Simulation summary

V_O near the a-Y2O3/a-SiO2 interface, 2.7 Å into the amorphous Y2O3 from interface 1, at a site bonded to 4 Y | TASK (remark: one site in one model; the same calculation in HSE06 missed its lab check) | (0/-1) charge transition level above the VBM of amorphous Y2O3: 3.91 eV